C_i at the asymmetric 64° GB (8 9̄ 1 12)/(3 2 5̄ 1̄8), hcp Ru, MLIP stability rank 44/106 (rank 1 most stable), solute coverage 0.8 atoms/nm² | PBEsol + Landauer transport (remark: the same calculation in r2SCAN missed its lab check on pure metals' clean boundaries) | added area-specific resistance vs. the undoped boundary: 0.035 fΩ m² | resistance–area product (RA): 0.726 fΩ m² | mean electron reflectance with the (8 9̄ 1 12) grain as the incident side: 54.6 % | mean electron reflectance with the (3 2 5̄ 1̄8) grain as the incident side: 56.4 % | area-normalized Landauer conductance: 0.7641 ×10¹⁵ S/m²
Cl at the Σ13 (431) symmetric tilt boundary with a [1̄11] tilt axis in bcc molybdenum, interstitial dopant, areal concentration 0.99×10¹⁸ m⁻² | PBEsol + Landauer transport (remark: the same calculation in r2SCAN missed its lab check on pure metals' clean boundaries; may not be converged) | added area-specific resistance vs. the undoped boundary: 0.074 fΩ m² | resistance–area product (RA): 0.845 fΩ m² | mean probability of electron backscattering at the interface: 50.9 % | area-normalized Landauer conductance: 0.6028 ×10¹⁵ S/m²